Simulation summary

According to r2SCAN+rVV10, Ru(EtCp)2 adsorbed on bare β-Mo2N(001) (molecular adsorbate, areal density 0.69 nm⁻²) (remark: partly dissociated, with a bond stretched by over 18%; the surface is metastable, as it has a lower form) has a net charge of the adsorbed species by Bader partitioning of -1.55 e and a work function change upon adsorption of -0.47 eV.
According to rev-vdW-DF2, CH3O adsorbed on Ir(211) precovered with 12.8 F per nm² (1.09 nm² cell) (remark: the layer rearranges into a higher form than its reference, and a lower one may exist) has a net charge of the adsorbed species by Bader analysis of -0.18 e, an adsorption-induced work function change of -0.66 eV and a harmonic ν_max of the adsorbate of 3051 cm-1.
At the rev-vdW-DF2 level, RuF on Al/Ru-terminated RuAl(110) shows a net charge of the adsorbed species by Bader analysis of -0.79 e, a work function change upon adsorption at one adsorbate per 1.01 nm² of 0.70 eV and a harmonic ν_max of the adsorbate of 603 cm-1.
According to rev-vdW-DF2, AlH(CH3) adsorbed on Al-terminated Al3Ti(110) precovered with 15.0 F per nm² (in-plane cell area 1.4 nm²) (remark: the surface itself rearranges; the layer has a lower arrangement that the search missed; may include a further rebuilding of the surface) has a net charge of the adsorbed species by Bader analysis of 0.93 e, an adsorption-induced work function change of -0.06 eV and a harmonic ν_max of the adsorbate of 3006 cm-1.
At the rev-vdW-DF2 level, atomic Al adsorbed on Pt(111) shows a net charge of the adsorbed species by Bader analysis of 1.44 e, a work function change upon adsorption at one adsorbate per 1.29 nm² of -0.49 eV and a harmonic ν_max of the adsorbate of 305 cm-1.
According to rev-vdW-DF2, BH2 on Mo(110) at an initial Cp coverage of 2.3 nm⁻² (in-plane cell area 1.75 nm²) has a net charge of the adsorbed species by Bader analysis of -0.76 e, an adsorption-induced work function change of 0.15 eV and a harmonic ν_max of the adsorbate of 2283 cm-1.
At the rev-vdW-DF2 level, SiH3 on Si-terminated tetragonal WSi2(112) in the presence of preadsorbed tungsten (18.5 × 10¹⁴ atoms/cm²) (in-plane cell area 1.24 nm²) (remark: an adsorbed state may be short-lived; the layer is metastable) shows a net charge of the adsorbed species by Bader analysis of -0.52 e, an adsorption-induced work function change of 0.07 eV and a harmonic ν_max of the adsorbate of 2135 cm-1.
At the r2SCAN+rVV10 level, CO on AlN(10-10) with full NH2 coverage of the top Al atoms and full H coverage of the top N atoms (one per atom) (molecular adsorbate, areal density 1.08 nm⁻²) shows a net charge of the adsorbed species by Bader partitioning of -0.02 e and an adsorption-induced vacuum level shift of 0.07 eV.
At the rev-vdW-DF2 level, Ru(C6H6)(tmm) adsorbed on Ru(0001) precovered with 10.1 H per nm² (1.59 nm² cell, tmm: trimethylenemethane) (remark: the search may have missed a lower arrangement of the layer) shows a net charge of the adsorbed species by Bader analysis of -0.14 e, an adsorption-induced work function change of -0.82 eV and a harmonic ν_max of the adsorbate of 3116 cm-1.
At the rev-vdW-DF2 level, CH3C(CH2)O adsorbed on W(110) shows a net charge of the adsorbed species by Bader analysis of -1.10 e, a work function change upon adsorption at one adsorbate per 1.14 nm² of -0.49 eV and a harmonic ν_max of the adsorbate of 3026 cm-1.
According to r2SCAN+rVV10, W(NtBu)2(NMe2)2 adsorbed on a free monolayer of WS2 (molecular adsorbate, areal density 0.72 nm⁻²) has a net charge of the adsorbed species by Bader partitioning of 0.01 e and an adsorption-induced vacuum level shift of -0.20 eV.
At the r2SCAN+rVV10 level, MoCl5 on the 2×1 reconstructed Ge(100) surface terminated by one H per dimer atom (molecular adsorbate, areal density 0.78 nm⁻²) (remark: the gap nearly closes, so it's sensitive to the cell and method) shows a net charge of the adsorbed species by Bader partitioning of -0.52 e, an adsorption-induced vacuum level shift of 1.12 eV and an absolute net spin population of the adsorbate from Hirshfeld analysis of 1.38 μ_B.